Calculated properties

WSTe, sheet by LDA (remark: doubtful) -> electron affinity 3.10 eV